Relaxed structures from a DFT study of Se on As's site at the Ga core of the Lomer edge dislocation in GaAs (F-43m)

They can include metastable forms and reference structures, such as a clean host or a free molecule. Learned potentials proposed many of the starting structures, and made any amorphous part.

The defect in the dipole's cell (As279Ga280Se, net moment 1 μB), relaxed in r2SCAN:
560
Lattice="19.9079 -20.1493 -2.0116 19.9108 20.1493 1.9971 0 0 16.0337" pbc="T T T"
Ga 19.947 -18.001 -0.008
As 22.043 -16.564 -0.009
As 18.079 -16.499 -0.007
Ga 24.435 -12.288 -0.01
Ga 20.447 -12.245 -0.007
Ga 16.546 -12.138 -0.009
Ga 12.632 -11.98 -0.005
As 26.511 -10.892 -0.011
As 18.534 -10.752 -0.007
As 22.459 -10.811 -0.008
As 10.615 -10.673 -0.003
As 14.635 -10.672 -0.008
Ga 8.615 -6.672 0.011
Ga 12.615 -6.672 0.009
Ga 16.511 -6.563 -0.002
Ga 20.38 -6.476 -0.007
Ga 24.39 -6.469 -0.009
Ga 28.479 -6.389 -0.01
Ga 32.572 -6.389 -0.011
As 10.615 -5.385 0.014
As 6.716 -5.222 0.004
As 14.514 -5.222 0.002
As 18.364 -5.036 -0.005
As 22.327 -5.027 -0.008
As 26.366 -4.978 -0.008
As 34.684 -4.978 -0.013
As 30.525 -4.869 -0.011
Ga 9.398 -1.236 -0.002
Ga 11.835 -1.237 -0.002
Ga 5.544 -0.817 0.002
Ga 15.686 -0.817 -0.002
Ga 1.533 -0.739 0
Ga 19.699 -0.739 -0.007
Ga 23.736 -0.698 -0.007
Ga 37.316 -0.697 -0.015
Ga 27.807 -0.625 -0.01
Ga 33.244 -0.624 -0.012
As 19.549 -19.4 1.997
Ga 18.298 -15.086 1.996
Ga 22.259 -15.141 1.995
As 20.334 -13.666 1.997
As 24.348 -13.743 1.994
As 16.476 -13.514 1.996
Ga 18.539 -9.36 1.998
Ga 22.465 -9.366 1.996
Ga 26.505 -9.402 1.994
Ga 10.615 -9.331 2.001
Ga 14.635 -9.333 2
As 8.602 -8.021 2.006
As 12.627 -8.02 2.004
As 16.584 -7.932 2
As 20.478 -7.9 1.997
As 24.472 -7.93 1.995
As 28.509 -7.886 1.994
Ga 10.615 -4.019 2.008
Ga 6.836 -3.855 2.007
Ga 14.395 -3.855 2.005
Ga 18.171 -3.622 1.999
Ga 22.14 -3.595 1.996
Ga 26.231 -3.52 1.996
Ga 34.819 -3.519 1.991
Ga 30.526 -3.369 1.993
As 8.788 -2.511 2.001
As 12.442 -2.512 2.002
As 5.112 -2.211 2.004
As 16.119 -2.211 2
As 20.056 -2.145 1.997
As 24.065 -2.117 1.997
As 36.985 -2.117 1.99
As 28.223 -2.018 1.994
As 32.827 -2.017 1.993
Ga 8.186 1.908 2.001
Ga 13.046 1.908 1.999
Ga 4.053 2.101 2.004
Ga 17.179 2.1 1.997
Ga 21.193 2.148 1.997
Ga 25.118 2.211 1.996
Ga 35.934 2.212 1.991
Ga 28.791 2.676 1.995
Ga 32.26 2.677 1.992
As 10.616 3.104 2
As 6.243 3.463 2
As 14.989 3.463 1.997
As 19.097 3.584 1.998
As 23.062 3.649 1.996
As 26.769 3.932 1.995
As 34.282 3.932 1.992
As 30.525 4.275 1.994
Ga 8.602 7.715 2.001
Ga 12.631 7.715 2
Ga 16.706 7.86 1.999
Ga 20.694 7.904 1.996
Ga 24.594 8.011 1.993
Ga 28.509 8.169 1.993
As 10.617 9.238 2.001
As 14.63 9.257 2
As 18.682 9.338 1.998
As 22.607 9.398 1.996
As 26.505 9.476 1.992
Ga 24.63 13.586 1.999
Ga 16.752 13.68 1.999
Ga 20.762 13.673 1.998
As 18.814 15.122 1.998
As 22.776 15.113 1.998
Ga 19.946 -17.999 4.001
As 22.043 -16.564 3.999
As 18.078 -16.497 4.002
Ga 24.436 -12.289 3.998
Ga 20.449 -12.245 4.001
Ga 16.55 -12.142 4.002
Ga 12.632 -11.979 4.004
As 26.512 -10.892 3.998
As 18.536 -10.753 4.002
As 22.46 -10.811 4
As 10.615 -10.674 4.003
As 14.64 -10.679 4.003
Ga 8.626 -6.671 4.005
Ga 12.604 -6.671 4.004
Ga 16.507 -6.561 4.003
Ga 20.379 -6.475 4.001
Ga 24.39 -6.469 3.999
Ga 28.479 -6.389 3.998
Ga 32.572 -6.389 3.997
As 10.614 -5.367 4.001
As 6.721 -5.223 4.005
As 14.509 -5.223 4.003
As 18.363 -5.036 4.002
As 22.327 -5.027 4
As 26.366 -4.978 4
As 34.684 -4.978 3.995
As 30.525 -4.869 3.997
Ga 9.398 -1.232 4.005
Ga 11.833 -1.233 4.006
Ga 5.546 -0.817 4.007
Ga 15.684 -0.817 4.002
Ga 1.533 -0.738 4.009
Ga 19.698 -0.739 4.001
Ga 23.736 -0.697 4.001
Ga 37.315 -0.697 3.994
Ga 27.807 -0.624 3.998
Ga 33.244 -0.623 3.997
As 7.746 0.529 4.006
As 13.484 0.529 4.004
As 3.672 0.698 4.008
As 17.558 0.698 4.001
As 21.591 0.748 4.002
As 25.618 0.831 4
As 35.434 0.832 3.996
As 29.281 1.34 4
As 31.77 1.34 3.996
Ga 10.616 4.633 4.004
Ga 6.406 4.907 4.005
Ga 14.826 4.906 4.003
Ga 18.882 5.007 4.002
Ga 22.843 5.062 3.999
Ga 26.678 5.305 3.999
Ga 34.374 5.305 3.995
Ga 30.526 5.575 3.997
As 8.583 6.209 4.005
As 12.65 6.209 4.004
As 16.792 6.406 4.003
As 20.807 6.483 4.001
As 24.665 6.635 3.998
As 28.516 6.838 3.998
As 32.535 6.838 3.996
Ga 10.617 10.744 4.005
Ga 14.637 10.747 4.004
Ga 18.677 10.783 4.002
Ga 22.602 10.789 4.001
Ga 26.506 10.816 4
As 16.67 12.219 4.003
As 20.663 12.249 4.002
As 24.557 12.217 4.001
As 12.632 12.263 4.004
Ga 22.971 16.527 4.002
Ga 19.002 16.554 4.003
As 21.085 18.005 4.002
As 19.55 -19.4 6.004
Ga 18.298 -15.086 6.007
Ga 22.259 -15.141 6.004
As 20.334 -13.665 6.006
As 24.347 -13.741 6.003
As 16.475 -13.514 6.009
Ga 18.539 -9.36 6.005
Ga 22.465 -9.366 6.004
Ga 26.505 -9.402 6.002
Ga 10.616 -9.332 6.006
Ga 14.635 -9.334 6.006
As 8.603 -8.022 6.005
As 12.627 -8.021 6.003
As 16.584 -7.933 6.005
As 20.478 -7.9 6.005
As 24.472 -7.93 6.003
As 28.509 -7.886 6.002
Ga 10.615 -4.022 5.996
Ga 6.837 -3.855 6.003
Ga 14.395 -3.856 6.001
Ga 18.17 -3.622 6.005
Ga 22.14 -3.595 6.004
Ga 26.231 -3.52 6.004
Ga 34.819 -3.519 5.999
Ga 30.526 -3.369 6.002
As 8.789 -2.512 6.01
As 12.442 -2.514 6.011
As 5.112 -2.211 6.01
As 16.118 -2.211 6.006
As 20.055 -2.145 6.005
As 24.065 -2.117 6.005
As 36.985 -2.117 5.998
As 28.223 -2.018 6.003
As 32.827 -2.017 6.001
Ga 8.186 1.911 6.009
Ga 13.045 1.91 6.007
Ga 4.053 2.101 6.012
Ga 17.179 2.1 6.005
Ga 21.194 2.149 6.006
Ga 25.118 2.213 6.004
Ga 35.934 2.213 6
Ga 28.791 2.678 6.004
Ga 32.26 2.678 6
As 10.616 3.104 6.009
As 6.242 3.464 6.011
As 14.989 3.463 6.008
As 19.097 3.584 6.007
As 23.062 3.651 6.005
As 26.769 3.934 6.003
As 34.282 3.934 6
As 30.525 4.277 6.002
Ga 8.602 7.715 6.009
Ga 12.631 7.715 6.008
Ga 16.706 7.86 6.007
Ga 20.693 7.903 6.005
Ga 24.591 8.007 6.004
Ga 28.509 8.17 6.002
As 10.617 9.238 6.009
As 14.629 9.257 6.008
As 18.681 9.337 6.006
As 22.605 9.396 6.004
As 26.5 9.47 6.003
Ga 24.634 13.588 6.004
Ga 16.752 13.681 6.007
Ga 20.762 13.674 6.006
As 18.815 15.122 6.007
As 22.778 15.113 6.005
Ga 19.947 -18.001 8.009
As 22.043 -16.564 8.008
As 18.079 -16.499 8.01
Ga 24.435 -12.288 8.007
Ga 20.447 -12.245 8.01
Ga 16.547 -12.138 8.014
Ga 12.633 -11.981 8.013
As 26.511 -10.892 8.006
As 18.534 -10.752 8.01
As 22.459 -10.81 8.009
As 10.615 -10.675 8.01
As 14.635 -10.672 8.015
Ga 8.612 -6.675 8
Ga 12.618 -6.675 7.999
Ga 16.512 -6.565 8.008
Ga 20.38 -6.476 8.008
Ga 24.39 -6.469 8.007
Ga 28.479 -6.389 8.006
Ga 32.572 -6.389 8.005
As 10.614 -5.39 7.991
As 6.714 -5.223 8.005
As 14.516 -5.223 8.003
As 18.365 -5.036 8.009
As 22.327 -5.027 8.008
As 26.366 -4.978 8.008
As 34.684 -4.978 8.003
As 30.525 -4.869 8.006
Ga 9.396 -1.234 8.012
Ga 11.833 -1.236 8.012
Ga 5.545 -0.818 8.012
Ga 15.684 -0.818 8.008
Ga 1.534 -0.739 8.016
Ga 19.698 -0.739 8.009
Ga 23.736 -0.697 8.009
Ga 37.316 -0.697 8.002
Ga 27.807 -0.624 8.006
Ga 33.244 -0.624 8.005
As 7.746 0.529 8.017
As 13.483 0.527 8.014
As 3.673 0.698 8.016
As 17.557 0.698 8.01
As 21.59 0.748 8.01
As 25.618 0.831 8.008
As 35.434 0.832 8.003
As 29.281 1.34 8.007
As 31.77 1.34 8.004
Ga 10.616 4.634 8.012
Ga 6.405 4.909 8.014
Ga 14.827 4.908 8.011
Ga 18.882 5.007 8.011
Ga 22.843 5.062 8.01
Ga 26.678 5.305 8.008
Ga 34.374 5.305 8.005
Ga 30.526 5.575 8.006
As 8.582 6.21 8.014
As 12.65 6.21 8.013
As 16.793 6.407 8.012
As 20.807 6.483 8.01
As 24.665 6.635 8.01
As 28.516 6.838 8.007
As 32.535 6.838 8.005
Ga 10.617 10.744 8.013
Ga 14.637 10.747 8.013
Ga 18.677 10.783 8.01
Ga 22.602 10.789 8.008
Ga 26.506 10.815 8.006
As 16.67 12.219 8.011
As 20.663 12.249 8.009
As 24.557 12.217 8.006
As 12.632 12.263 8.013
Ga 22.971 16.527 8.008
Ga 19.002 16.554 8.011
As 21.086 18.005 8.01
Ga 10.615 -3.976 9.915
As 19.55 -19.401 10.013
Ga 18.299 -15.088 10.014
Ga 22.259 -15.142 10.012
As 20.334 -13.666 10.014
As 24.347 -13.741 10.011
As 16.476 -13.517 10.015
Ga 18.538 -9.361 10.015
Ga 22.464 -9.365 10.013
Ga 26.504 -9.402 10.01
Ga 10.616 -9.349 10.019
Ga 14.634 -9.33 10.021
As 8.616 -8.015 10.008
As 12.614 -8.015 10.007
As 16.582 -7.93 10.015
As 20.476 -7.899 10.013
As 24.471 -7.93 10.012
As 28.509 -7.886 10.01
Ga 6.825 -3.861 10.001
Ga 14.408 -3.862 10
Ga 18.172 -3.624 10.013
Ga 22.14 -3.595 10.012
Ga 26.231 -3.52 10.012
Ga 34.819 -3.52 10.008
Ga 30.526 -3.37 10.01
As 8.773 -2.51 10.03
As 12.459 -2.512 10.031
As 5.11 -2.209 10.019
As 16.121 -2.209 10.014
As 20.056 -2.145 10.014
As 24.065 -2.117 10.014
As 36.985 -2.117 10.006
As 28.223 -2.018 10.011
As 32.827 -2.017 10.009
Ga 8.186 1.914 10.018
Ga 13.045 1.913 10.016
Ga 4.053 2.101 10.02
Ga 17.179 2.1 10.014
Ga 21.193 2.148 10.014
Ga 25.118 2.212 10.012
Ga 35.934 2.212 10.008
Ga 28.791 2.676 10.012
Ga 32.26 2.677 10.008
As 10.615 3.106 10.018
As 6.242 3.466 10.019
As 14.99 3.465 10.016
As 19.097 3.584 10.016
As 23.061 3.649 10.013
As 26.769 3.933 10.011
As 34.282 3.932 10.008
As 30.525 4.275 10.01
Ga 8.602 7.716 10.018
Ga 12.631 7.716 10.017
Ga 16.706 7.861 10.016
Ga 20.694 7.904 10.014
Ga 24.594 8.011 10.015
Ga 28.508 8.168 10.012
As 10.616 9.238 10.017
As 14.63 9.257 10.017
As 18.682 9.338 10.015
As 22.607 9.398 10.013
As 26.505 9.476 10.014
Ga 24.629 13.585 10.008
Ga 16.752 13.68 10.016
Ga 20.761 13.673 10.013
As 18.814 15.122 10.015
As 22.776 15.113 10.012
Ga 19.947 -18.001 12.017
As 22.043 -16.564 12.016
As 18.079 -16.499 12.018
Ga 24.435 -12.288 12.016
Ga 20.448 -12.246 12.018
Ga 16.55 -12.142 12.019
Ga 12.635 -11.987 12.021
As 26.511 -10.892 12.015
As 18.535 -10.753 12.019
As 22.459 -10.81 12.017
As 10.615 -10.684 12.021
As 14.638 -10.678 12.02
Ga 8.555 -6.711 12.022
Ga 12.671 -6.709 12.02
Ga 16.508 -6.567 12.02
Ga 20.376 -6.476 12.018
Ga 24.388 -6.469 12.016
Ga 28.478 -6.389 12.015
Ga 32.572 -6.389 12.014
Se 10.613 -5.36 12.019
As 6.715 -5.201 12.022
As 14.515 -5.203 12.02
As 18.358 -5.034 12.019
As 22.324 -5.027 12.017
As 26.365 -4.978 12.017
As 34.685 -4.978 12.012
As 30.525 -4.87 12.014
Ga 9.398 -1.223 12.023
Ga 11.829 -1.224 12.023
Ga 5.545 -0.818 12.025
Ga 15.685 -0.818 12.021
Ga 1.533 -0.74 12.025
Ga 19.698 -0.74 12.018
Ga 23.736 -0.698 12.018
Ga 37.316 -0.697 12.011
Ga 27.807 -0.625 12.015
Ga 33.244 -0.624 12.013
As 7.743 0.533 12.024
As 13.485 0.531 12.021
As 3.672 0.698 12.025
As 17.558 0.698 12.018
As 21.59 0.748 12.018
As 25.618 0.83 12.016
As 35.434 0.831 12.012
As 29.281 1.339 12.016
As 31.77 1.339 12.012
Ga 10.616 4.635 12.022
Ga 6.405 4.91 12.023
Ga 14.827 4.909 12.02
Ga 18.882 5.007 12.019
Ga 22.842 5.061 12.017
Ga 26.677 5.302 12.016
Ga 34.374 5.302 12.012
Ga 30.526 5.572 12.014
As 8.582 6.21 12.022
As 12.65 6.21 12.021
As 16.793 6.407 12.02
As 20.807 6.483 12.018
As 24.664 6.632 12.017
As 28.516 6.834 12.014
As 32.536 6.835 12.013
Ga 10.617 10.744 12.022
Ga 14.638 10.747 12.021
Ga 18.678 10.783 12.019
Ga 22.603 10.789 12.018
Ga 26.507 10.818 12.02
As 16.671 12.219 12.02
As 24.559 12.219 12.015
As 12.632 12.263 12.021
As 20.665 12.25 12.018
Ga 22.97 16.525 12.016
Ga 19.002 16.554 12.019
As 21.086 18.005 12.018
As 19.549 -19.401 14.021
Ga 18.299 -15.088 14.023
Ga 22.259 -15.142 14.02
As 20.334 -13.666 14.022
As 24.347 -13.741 14.019
As 16.476 -13.516 14.023
Ga 18.538 -9.361 14.023
Ga 22.464 -9.366 14.021
Ga 26.504 -9.402 14.019
Ga 10.616 -9.346 14.021
Ga 14.634 -9.33 14.019
As 8.616 -8.015 14.037
As 12.615 -8.014 14.034
As 16.583 -7.93 14.026
As 20.476 -7.899 14.022
As 24.471 -7.93 14.02
As 28.509 -7.886 14.019
Ga 6.826 -3.858 14.043
Ga 14.406 -3.859 14.039
Ga 18.172 -3.623 14.025
Ga 22.14 -3.595 14.021
Ga 26.231 -3.52 14.021
Ga 34.819 -3.52 14.016
Ga 30.526 -3.37 14.018
As 8.777 -2.512 14.014
As 12.455 -2.512 14.015
As 5.109 -2.208 14.029
As 16.122 -2.208 14.025
As 20.056 -2.145 14.022
As 24.065 -2.117 14.022
As 36.986 -2.117 14.015
As 28.223 -2.018 14.019
As 32.827 -2.017 14.018
Ga 8.185 1.914 14.029
Ga 13.046 1.914 14.026
Ga 4.053 2.101 14.029
Ga 17.179 2.101 14.023
Ga 21.193 2.148 14.023
Ga 25.118 2.211 14.021
Ga 35.934 2.212 14.016
Ga 28.791 2.675 14.02
Ga 32.26 2.676 14.017
As 10.616 3.105 14.026
As 6.241 3.466 14.027
As 14.99 3.466 14.024
As 19.097 3.584 14.024
As 23.062 3.649 14.021
As 26.769 3.932 14.02
As 34.282 3.932 14.017
As 30.525 4.274 14.018
Ga 8.602 7.716 14.026
Ga 12.631 7.716 14.025
Ga 16.706 7.861 14.024
Ga 20.693 7.903 14.022
Ga 24.591 8.007 14.021
Ga 28.506 8.162 14.019
As 10.616 9.238 14.026
As 14.63 9.257 14.025
As 18.682 9.338 14.023
As 22.606 9.397 14.021
As 26.503 9.471 14.02
Ga 24.633 13.582 14.02
Ga 16.754 13.68 14.024
Ga 20.765 13.673 14.023
As 18.817 15.122 14.023
As 22.782 15.114 14.022
Ga 10.616 -3.982 14.117
As 7.746 0.525 16.028
As 13.485 0.526 16.026
As 3.672 0.698 16.034
As 17.559 0.698 16.026
As 21.591 0.748 16.027
As 25.618 0.83 16.025
As 35.434 0.831 16.021
As 29.281 1.339 16.025
As 31.769 1.339 16.021
Ga 10.616 4.634 16.031
Ga 6.405 4.91 16.032
Ga 14.827 4.909 16.028
Ga 18.882 5.007 16.028
Ga 22.842 5.061 16.025
Ga 26.677 5.302 16.024
Ga 34.374 5.302 16.021
Ga 30.526 5.572 16.023
As 8.582 6.21 16.03
As 12.65 6.21 16.029
As 16.793 6.407 16.029
As 20.807 6.483 16.026
As 24.664 6.633 16.025
As 28.516 6.834 16.025
As 32.536 6.835 16.023
Ga 10.617 10.744 16.03
Ga 14.638 10.747 16.03
Ga 18.678 10.783 16.027
Ga 22.603 10.789 16.025
Ga 26.507 10.818 16.019
As 16.671 12.219 16.028
As 20.665 12.25 16.027
As 24.559 12.22 16.026
As 12.632 12.263 16.03
Ga 22.97 16.526 16.028
Ga 19.003 16.554 16.028
As 21.086 18.004 16.026
